First-principles data

hybrid DFT (HSE06) gives Ru2MnMg (space group R-3m) (under biaxial strain of -1.5% in the (0001) plane) a net magnetization of 0.27 μB per atom.
DFT (PBEsol) predicts that AlNiIrCu (space group Pmmm) has a cell volume per atom of 12.2 Å³/atom.
DFT (PBEsol) predicts that Pb6Si3C (space group I-4m2) has a cell volume per atom of 27.3 Å³/atom.
DFT (r2SCAN) gives InAlCo2O8 (space group P-1) (NM calculation) a lattice parameter a of 4.612 Å, a lattice constant c of 5.158 Å, a mass per unit volume of 5.654 g/cm^3 and a mean NN distance of 1.862 Å.
WC gives Cr5CuSe8 (space group F-43m) (under biaxial strain of +1.2% in the (001) plane) a calculated bandgap of 0.00 eV.
r2SCAN-L gives CsSrCaO6Cl (space group R3) (remark: doubtful) a hole effective mass (harmonic mean over directions) of 5.081 m0.
DFT (r2SCAN) gives Ga2InScS6 (space group Imm2) a mass per unit volume of 3.792 g/cm^3, a mean NN distance of 2.402 Å, a lattice parameter a of 3.847 Å, a lattice parameter b of 33.28 Å, a lattice constant c of 6.726 Å and an average distance from the S site to its first coordination shell of 2.559 Å.
hybrid DFT (HSE06) predicts that Zn4Si3GeO12 (space group P-1) (under 2.5 GPa pressure) has a cell volume per atom of 8.4 Å³/atom.